Formula, System, Method, Remark, Result
H atom loss from gaseous IrH2F to form IrHF, -, ωB97M-V//ωB97X-D3(BJ), not checked against measurements; a ground state's spin is unsure, D_0 3.09 eV
initially clean α-Al2O3(0001) after 1:2 replacement of oxygen by fluorine (7.3 O nm⁻² replaced), simulation cell with a 1.37 nm² cross-section parallel to the surface, r2SCAN+rVV10, "a rebuilt layer, which a real surface needn't reach", "mean QTAIM (Bader) atomic charge of added F bonded to 2 Al -0.89 e; r(F-Al), average bond length for added F atoms bonded to 2 Al 1.810 Å"